Simulation summary

crystal; system; method; remark; log10 of the Eyring rate per bond in s⁻¹ (80 °C, 1 mol/L of etchant); log10 of the Eyring rate per bond in s⁻¹ (160 °C, 1 mol/L of etchant)
the aqueous cleavage of the Si-N bond of Si(NH2)2-NH in the ring Si(NH2)2NH(SiH2NH)3 (a cluster model of silicon nitride) by water (helped by H3PO4); 3 further explicit waters, etchant at 1 mol/L, associative path; PBE0-D3(BJ)/SMD//B3LYP-D4; "this method missed its lab check; the change with temperature is unreliable; probably overstates the barrier, as another protonated group would leave first; another path, with a much lower barrier, may be taken instead; ωB97M-V's Si-N barriers are far below those from measured etch rates"; 3.7; 5.3
acid-promoted hydrolysis of the Ta–N linkage in TaO(OH)₂-NHTaO(OH)₂, a molecular model of surface-oxidised tantalum nitride, by H₃O⁺ in the aqueous phase; 3 further explicit waters, etchant at 1 mol/L, hydrolysis; LC-ωPBE-D3(BJ)/SMD//B3LYP-D4; "this method missed its lab check; the change with temperature is unreliable; the metal has fewer neighbors than in many solids, so may react far more easily than its film; the metal may hold too few waters; ωB97M-V's barriers on metals are below measured ones; forms with a further bridge, which can be much lower, were left out"; 4.6; 6.0